Calculated properties

GGA-PBE predicts that a neutral H interstitial in CdSnMoO6 (P312) (27-atom cell) has a largest shift of a host atom of 0.246 Å. HSE06@PBE predicts that a (11$\bar{2}$0)-oriented SiGe surface (R3m, No. 160) (slab thickness 6.0 Å, H-passivated) has an ionization energy of 5.1 eV. r²SCAN+D3(BJ) predicts that H5AsP2O10 (P-1) has a volume of 9 Å³/atom. PET-OMat-S+D3(BJ) (machine-learned potential) gives Mg$_{2}$Zn$_{2}$Br$_{3}$Cl$_{5}$ (P1, No. 1) a volume of 23 Å³/atom. PET-OMAD-S+D3(BJ) (machine-learned potential) gives WMoS2Se2 (Pm) (remark: without LO-TO splitting) a highest zone-center phonon frequency of 432 cm-1. LDA predicts that a (11$\bar{2}$0)-oriented SnC surface (P3m1, No. 156) (d$_{slab}$ = 5.3 Å) has a work function of 4.6 eV. r²SCAN+D4 gives a (11$\bar{2}$0)-oriented Al$_{2}$NP surface (P3m1, No. 156) (d$_{slab}$ = 12.2 Å) (remark: doubtful: it includes the strain energy of another functional's geometry) a surface energy of 0.4 J/m2. PET-OMAD-S (machine-learned potential) predicts that MgVSbO$_{6}$ (Cm, No. 8) has a volume of 12 Å³/atom. HSE gives the (11-20) surface of MnZnS2 (P3m1) (7.7 Å film) (remark: not the ground state; doubtful: the run may have ended in a false, metastable or unconverged electronic or spin state) an ionization energy of 6.1 eV. GGA-PBE predicts that a (110)-oriented zincblende GaN surface (d$_{slab}$ = 6.4 Å) has an electron affinity of 4.3 eV. Measurements on GaN (P63mc) find an electron affinity of 4.1 eV (n-type). r²SCAN predicts that a (10$\bar{1}$0) slab of Ag$_{3}$In (thickness ~8 Å, Au replacing the outermost In atoms) has a work function of 4.5 eV. r²SCAN gives In (Cmcm) a density of states within about 0.4 eV of the Fermi level of 0.450 states/eV per atom. GGA-PBEsol predicts that a (100)-oriented YRu$_{2}$P$_{2}$ surface (I4/mmm, No. 139) (d$_{slab}$ = 8.0 Å) has a density of states within about 0.2 eV of the Fermi level of 0.566 states/eV per atom. GGA-PBEsol predicts that HfTiSi$_{4}$ (Amm2, No. 38) has a density of states within about 0.2 eV of the Fermi level of 0.240 states/eV per atom. PBE+D3(BJ) predicts that a free-standing 2D crystal of tetradymite-type Sb$_{2}$SeTe$_{2}$ (3-layer-thick film) has an ionization energy of 4.6 eV. GGA-PBEsol predicts that Ga$_{2}$AlBAs$_{4}$ (P3m1, No. 156) has a lattice constant a of 3.833 Å, a lattice constant c of 12.81 Å, a density of 4.857 g/cm³, a mean distance to the nearest neighbour of 2.308 Å and a shortest distance between two atoms of 2.090 Å. GGA-PBE gives the (11-20) surface of LaAl2Ge2 (P-3m1) (6.5 Å film) a mean distance to the nearest neighbour of 2.663 Å, a distance between the film's outermost nuclei of 4.656 Å and a shortest distance between two atoms of 2.548 Å. LAK predicts that alpha2-Ti$_{3}$Al has a calculated gap between filled and empty levels of 0.000 eV. vdW-DF-C09 gives a neutral silicon self-interstitial in Ta$_{2}$SiGe (Imm2, No. 44) (calculated in a cell of 32 atoms) a density of states within about 0.4 eV of the Fermi level of 0.452 states/eV per atom. r²SCAN+D3(BJ) predicts that a free-standing 2D crystal of W$_{2}$Mo$_{2}$S$_{5}$Se$_{3}$ (Cm, No. 8) (2-layer-thick film) (remark: doubtful) has an electron affinity of 3.9 eV. GGA-PBEsol gives a substitutional nickel impurity at the gallium site (site 3 of 3) in In$_{2}$Ga$_{3}$Al$_{2}$As$_{7}$ (P1, No. 1) (1 in every 6 substituted) a lattice constant a of 4.092 Å, a lattice constant b of 7.098 Å, a lattice constant c of 12.11 Å, a mean distance from the doped site to its 4 nearest neighbours of 2.281 Å and a change in volume per atom of -1.706 %. LDA predicts that the (010) surface of Al4PAs2Sb (Cm) (6.1 Å film) has an ionization energy of 5.5 eV. HSE06@PBE predicts that a (10-10) slab of trigonal Al2GaInO6 (P-3m1, no. 164) (d_slab = 8.2 Å) has a calculated smallest direct gap of 3.399 eV. GGA-PBE predicts that NaLaZrTiO$_{6}$ (P2/m, No. 10) (remark: doubtful) has a hole mass (harmonic mean over directions) of 1.600 m_e. r²SCAN gives PbCaZrTiO$_{6}$ (I$\bar{4}$, No. 82) a volume of 13 Å³/atom. HSE06+D3(BJ)-ATM gives a (010)-oriented InGa$_{3}$As$_{3}$Sb surface (Cm, No. 8) (d$_{slab}$ = 10.4 Å) an ionization energy of 5.2 eV. r²SCAN gives Cd4MgZn3Te8 (I-4m2) a hole mass (harmonic mean over directions) of 0.243 m_e. GGA-PBEsol predicts that Zn$_{3}$Pb (Pm$\bar{3}$m, No. 221) (remark: doubtful: the cell and its end members may not have kept one structure) has an energy of mixing from Pb and Zn in the Fm-3m structure of 219.8 meV/atom. LDA predicts that a free-standing 2D crystal of Sc$_{2}$Te$_{3}$ (R$\bar{3}$m, No. 166) (3-layer-thick film) has an electron affinity of 5.2 eV. PBE+D3(BJ) predicts that Pb substituting for In in InTe (P63/mmc) (1 in 16) (remark: doubtful: the moment doesn't fit the electron count, so bands are partly filled on this k-mesh) has a net spin moment of the cell of 0.556 μB and a largest spin moment on one atom of 0.063 μB. r²SCAN gives the (10$\bar{1}$1) facet of hexagonal diamond (C) (slab thickness 12.5 Å, H-passivated) (remark: doubtful: it includes the strain energy of another functional's geometry) a surface energy relative to the bulk and H2 molecules of -0.954 J/m². PW91 predicts that a (100)-oriented PtPdSi surface (I$\bar{4}$m2, No. 119) (d$_{slab}$ = 8.2 Å) has a density of states within about 0.2 eV of the Fermi level of 0.420 states/eV per atom.